1. C8H7FO2 (space group P21/c, monoclinic): r²SCAN+rVV10 shortest H–O bond length 1.01 Å, shortest C–H bond length 1.08 Å, shortest C–O bond length 1.25 Å, shortest C–F bond length 1.35 Å, smallest carbon–carbon separation d_min 1.38 Å
2. Ti6Nb3Zn (space group P21/m, monoclinic): DFT (r2SCAN) shortest Ti–Zn bond length 2.70 Å, shortest Ti–Nb bond length 2.71 Å, smallest titanium–titanium separation d_min 2.80 Å